crystal; symmetry; case; method; remark; result
V10Si6C; P-31m, #162; neutral missing vanadium atom (Va_V) (site 1 of 3), 34-atom host supercell; HSE; -; density of states within about 0.4 eV of the Fermi energy 0.418 states/eV per atom
Sc2PN; P4/mmm, #123; -; rSCAN; -; calculated band gap 0.0 eV
PdIrRu(11-20) surface; P3m1, #156; film thickness 6.8 Å; r²SCAN; -; "average nearest-neighbour interatomic distance 2.599 angstrom; film thickness (nucleus to nucleus) 5.527 angstrom; minimum atomic pair distance r_min 2.528 angstrom"
InRh8(110) surface; I4/mmm, #139; film thickness 11.5 Å; r²SCAN; -; density of states within about 0.2 eV of the Fermi energy 1.536 states/eV per atom
AlCdSbSe; R3m, #160; -; HSE12s; -; calculated minimum direct band gap 1.283 eV
NbN; P-62m, #189; niobium-site molybdenum (MoNb) (3-fold site), 1 out of 18; r²SCAN; -; substitutional energy 1.7 eV
Zn3LaSi; I4mm, #107; -; r2SCAN+SOC; -; density of states within about 0.4 eV of the Fermi energy 0.275 states/eV per atom
ordered MoS0.5SeTe0.5; P3m1, #156; neutral missing tellurium atom (VTe), vs. pure elements, 24 atoms/cell; rMS-RPBEl; doubtful: it includes the strain energy of another functional's geometry; formation enthalpy 1.9 eV
TiSiO4(010) surface; P21/c, #14; film thickness 8.8 Å; HSE; -; specific surface energy 0.8 J/m^2
RuTa5; Cmmm, #65; -; r²SCAN; -; density of states within about 0.2 eV of the Fermi energy 0.772 states/eV per atom
Cu4Mg2Ca(100) surface; I4/mmm, #139; film thickness 16.4 Å; r²SCAN; -; density of states within about 0.2 eV of the Fermi energy 0.371 states/eV per atom
NiPd(001) surface; C2/m, #12; film thickness 13.0 Å; GGA-PBEsol; -; specific surface energy 2.1 J/m^2